Calculated properties

We ran DFT (PBEsol) on a Ni5V(100) slab in Cmmm, #65 (d_slab = 5.2 Å) and found that its density of states within about 0.2 eV of the Fermi level is 1.287 states/eV per atom.

We ran DFT (PBEsol) on the (100) surface of Au3InSbBi in P21/m (14.8 Å film) and found that its mean distance to the nearest neighbour is 2.775 Å, its distance between the film's outermost nuclei is 13.05 Å and its shortest distance between two atoms is 2.680 Å.

We ran DFT (PBEsol) on a neutral Cu antisite on the Co site in Ni2Co3CuS8 in R3m, #160 (28-atom cell, chemical potentials of the pure elements) and found that its formation energy is 1.68 eV.

We ran SCAN+rVV10 on a Mg substitutional on Sn in Sn2In3CoCa3 in P-62m, #189 (1 out of 6) and found that its density of states within about 0.4 eV of the Fermi level is 0.536 states/eV per atom.

We ran BEEF-vdW on SnInMn in P4/mbm, #127 (remark: doubtful: it includes the strain energy of another functional's geometry) and found that its formation energy is 0.10 eV per atom.

When a substitutional vanadium dopant in bcc chromium (1 out of 32) is calculated with DFT (r2SCAN), the lattice constant a is 2.833 Å, the mean distance from the doped site to its 8 nearest neighbours is 2.472 Å and the change in volume per atom is 0.432 %.

When Ti5CN4 in I4/mmm, #139 is calculated with PET-MAD-S 1.6 (machine-learned potential), the formation energy is -1.82 eV per atom.

When WAl7Co8 in Cmmm, #65 (pair in the middle configuration) is calculated with r2SCAN+rVV10, the density of states within about 0.4 eV of the Fermi level is 0.409 states/eV per atom, the spin polarisation near the Fermi level is 44.55 %, the net spin moment of the cell is 7.662 μB and the largest spin moment on one atom is 0.779 μB.